Computed values

* AlB2-type ScB2 [#191], W incorporated on the Sc sublattice, 1 in every 8 substituted: MACE-MPA-0 (machine-learned potential) substitutional energy 0.42 eV
* InGa3P3As [#160], Si incorporated on the As sublattice, 1 in every 4 substituted: rev-vdW-DF2 (remark: doubtful: it includes the strain energy of another functional's geometry) substitutional energy 1.01 eV
* YRh3Cu2 [P6/mmm], La substituting for Y, 1 in 6: HSE substitutional energy -0.19 eV
* BaZrGeO5 [#15], Al incorporated on the Ge sublattice, 1 in every 4 substituted: HSE substitutional energy -0.86 eV
* Hf7C3 [#166], Y incorporated on the Hf sublattice (site 4 of 4), 1 in every 28 substituted: GGA-PBEsol substitutional energy 1.02 eV
* Mg4Ir2GeSi [P-6m2], Bi substituting for Ge, 1 in 4: PET-MAD-S 1.6 (machine-learned potential) substitutional energy 1.59 eV
* Y9In3N2 [P-3m1], Cl substituting for N, 1 in 4: SevenNet-0 (machine-learned potential) substitutional energy 1.61 eV
* monoclinic Nb6C5 [#12], Pb incorporated on the Nb sublattice (site 2 of 2), 1 in every 18 substituted: r²SCAN substitutional energy 6.87 eV